Relaxed structures from a DFT study of an ordered alloy with Al on 1 of 8 In sites in InP (F-43m); neutral In7AlP8 cell of symmetry F-43m, in shear on (111) along [11-2]

They can include metastable forms, forms that only their symmetry keeps from distorting, and reference structures, such as a clean host or a free molecule. Many lattices were held, and may come from another functional.

The crystal with its guest (In7AlP8), relaxed in RPBE with its shear strain held at 31.5% and its other strains free:
{"group": "Cm", "cell": {"a": 13.61, "b": 8.808, "c": 9.556, "beta": 134.5}, "sites": [["Al", "2a", 0.4963, 0.5, 0.9964], ["In", "2a", 0.4941, 0, 0.494], ["In", "2a", 0.495, 0, 0.9948], ["In", "2a", 0.4955, 0.5, 0.4955], ["In", "4b", 0.2454, 0.251, 0.9959], ["In", "4b", 0.2455, 0.251, 0.4949], ["P", "2a", 0.3808, 0, 0.6314], ["P", "2a", 0.3808, 0, 0.1302], ["P", "2a", 0.3871, 0.5, 0.1236], ["P", "2a", 0.3872, 0.5, 0.651], ["P", "4b", 0.1222, 0.2382, 0.1222], ["P", "4b", 0.1285, 0.2495, 0.6286]]}

The crystal with its guest (In7AlP8), relaxed in RPBE with its shear strain held at 35% and its other strains free:
{"group": "Cm", "cell": {"a": 13.534, "b": 8.83, "c": 9.474, "beta": 134.3}, "sites": [["Al", "2a", 0, 0, 0.0049], ["In", "2a", 0.0001, 0, 0.5074], ["In", "2a", 0.0002, 0.5, 0.0066], ["In", "2a", 0.4999, 0, 0.5053], ["In", "4b", 0.2493, 0.2511, 0.0048], ["In", "4b", 0.2508, 0.2488, 0.5065], ["P", "2a", 0.2356, 0, 0.3469], ["P", "2a", 0.2492, 0.5, 0.3671], ["P", "2a", 0.2507, 0, 0.8683], ["P", "2a", 0.2643, 0.5, 0.8755], ["P", "4b", 0.4999, 0.2495, 0.3706], ["P", "4b", 0.5, 0.2618, 0.8772]]}

The crystal with its guest (In7AlP8), relaxed in RPBE with its shear strain held at 42% and its other strains free:
{"group": "Cm", "cell": {"a": 13.364, "b": 8.825, "c": 9.03, "beta": 131.83}, "sites": [["Al", "2a", 0.4997, 0.5, 0.0065], ["In", "2a", 0.0004, 0, 0.5133], ["In", "2a", 0.0006, 0.5, 0.0101], ["In", "2a", 0.0008, 0.5, 0.5108], ["In", "4b", 0.25, 0.2508, 0.0089], ["In", "4b", 0.2509, 0.2486, 0.5094], ["P", "2a", 0.2325, 0, 0.3395], ["P", "2a", 0.2481, 0.5, 0.3613], ["P", "2a", 0.2511, 0, 0.8638], ["P", "2a", 0.2664, 0.5, 0.8744], ["P", "4b", 0.4995, 0.2618, 0.8728], ["P", "4b", 0.4997, 0.2492, 0.369]]}

The crystal with its guest (In7AlP8), relaxed in RPBE with its shear strain held at 38.5% and its other strains free:
{"group": "Cm", "cell": {"a": 13.444, "b": 8.834, "c": 9.248, "beta": 133.07}, "sites": [["Al", "2a", 0.4997, 0.5, 0.0053], ["In", "2a", 0.0002, 0.5, 0.0077], ["In", "2a", 0.0002, 0.5, 0.5077], ["In", "2a", 0.0005, 0, 0.5106], ["In", "4b", 0.2498, 0.2512, 0.007], ["In", "4b", 0.2508, 0.2488, 0.5076], ["P", "2a", 0.2341, 0, 0.3435], ["P", "2a", 0.2486, 0.5, 0.364], ["P", "2a", 0.251, 0, 0.8668], ["P", "2a", 0.2652, 0.5, 0.8748], ["P", "4b", 0.4997, 0.2619, 0.875], ["P", "4b", 0.4999, 0.2494, 0.3702]]}
